Computed values

Crystal  Case  Theory  Remark  EA [eV]
Al3In2GaTe2Se4  two-dimensional crystal  PBE  doubtful  3.9
4H-SiC  (10-10) facet, 10.7 Å layer with hydrogen surface passivation  PBE+D4  -  2.4
rhombohedral Al4C3  (11-20) facet, thickness t = 8.3 Å  LDA  -  4.0
orthorhombic Ta3N5  (001) facet, thickness t = 10.3 Å  PBE  -  3.6